Computed values

We ran r2SCAN+rVV10 on triclinic C18H10CuN4O4 (space group P-1) and found that its elastic constant (C44) is 8.1 GPa, its elastic constant (C55) is 12.5 GPa, its elastic constant (C66) is 9.6 GPa, its elastic constant (C14) is 0.9 GPa, its elastic constant (C15) is 0.8 GPa and its elastic constant (C16) is -5.6 GPa. We ran r2SCAN on orthorhombic WMoIrPt (space group Pmmm) and found that its elastic constant (C11) is 482 GPa, its elastic constant (C12) is 295 GPa, its elastic constant (C13) is 216 GPa, its elastic constant (C22) is 486 GPa, its elastic constant (C23) is 207 GPa and its elastic constant (C33) is 561 GPa. We ran r2SCAN on HoCr4Al8 (space group I4/mmm) and found that its elastic constant (C11) is 236 GPa, its elastic constant (C12) is 29.6 GPa, its elastic constant (C13) is 41.5 GPa, its elastic constant (C33) is 190 GPa, its elastic constant (C44) is 88.6 GPa and its elastic constant (C66) is 75.2 GPa. When orthorhombic Sc5Ru6Sn (space group Cmmm) is calculated with r2SCAN, the elastic constant (C44) is 61.3 GPa, the elastic constant (C55) is 59.6 GPa and the elastic constant (C66) is 84.6 GPa. When YPtAl4Ge2 (space group R-3m) is calculated with r2SCAN, the elastic constant (C11) is 187 GPa, the elastic constant (C12) is 63.8 GPa, the elastic constant (C13) is 47.5 GPa, the elastic constant (C33) is 173 GPa, the elastic constant (C44) is 56.1 GPa and the elastic constant (C14) is 11.4 GPa. We ran r2SCAN on tetragonal LaAgAuSi2 (space group I-4m2) and found that its elastic constant (C11) is 178 GPa, its elastic constant (C12) is 56.6 GPa, its elastic constant (C13) is 82.0 GPa, its elastic constant (C33) is 181 GPa, its elastic constant (C44) is 76.3 GPa and its elastic constant (C66) is 46.8 GPa. We ran r2SCAN on monoclinic HfZr4Ru (space group C2/m) and found that its elastic constant (C11) is 222 GPa, its elastic constant (C12) is 80.8 GPa, its elastic constant (C13) is 57.7 GPa, its elastic constant (C22) is 189 GPa, its elastic constant (C23) is 84.3 GPa and its elastic constant (C33) is 185 GPa. When rhombohedral Bi2MnTe4 (space group R-3m) is calculated with r2SCAN+rVV10, the elastic constant (C11) is 71.3 GPa, the elastic constant (C12) is 23.5 GPa, the elastic constant (C13) is 20.0 GPa, the elastic constant (C33) is 38.1 GPa, the elastic constant (C44) is 18.9 GPa and the elastic constant (C14) is 6.7 GPa.